Simulation summary

Compound	System	Functional	Remark	Result
gaseous Mg(vinyl)2	name: divinylmagnesium	B2GP-PLYP-D3(BJ)//ωB97X-D3(BJ)	not checked against measurements	vertical IP 8.86 eV; adiabatic ionization potential 8.40 eV; EA_ad 0.25 eV; negative-ion vertical detachment energy 0.80 eV
adsorbed titanium cluster of 6 atoms on single-layer WS2	lowest-energy 2D structure, lying flat	r2SCAN+rVV10	-	shortest Ti-Ti distance in the cluster 2.63 Å; closest contact with a surface S atom 2.26 Å; cluster net charge from Bader analysis 5.20 e; net spin magnetization of the cluster by Hirshfeld partitioning 0.0 μB; adhesion energy relative to the free cluster frozen in its supported geometry (positive = bound) 10.91 eV
gas-phase reaction Zn(C2H5)(dmap) → Zn(dmap) + C2H5	dmap: 1-dimethylamino-2-propoxide	a collision-limit estimate on r2SCAN-D4//PBE0-D3(BJ) with Lindemann falloff	not checked against measurements	common logarithm of an upper bound to k in s⁻¹ at 300 °C, N2 bath gas at 100 Pa -4.0
a-InGaZnO4 (low density, 4.75 g/cc)	In atom (with a share of the trapped electrons; neighbours O at 2.16, 2.19 and 2.23 Å; nearest metal Zn at 2.62 Å; 1.71 Å from the defect) at an O vacancy holding one H (charge -1; as H on metal; the missing O was bonded to 1 In, 1 Ga and 1 Zn; nearest metals In at 1.7 Å, Zn at 1.8 Å, Ga at 2.3 Å, In at 3.7 Å and In at 4.2 Å)	r2SCAN ΔSCF	not checked against measurements; a learned potential made the glass; metals trap two of the electrons, and in HSE06 such forms are almost never as stable as charge +1; without the cell's charged background, about 0.2 eV higher per unit of positive charge	EB(In 3d) − ⟨EB(In 3d, defect-free film)⟩ -0.41 eV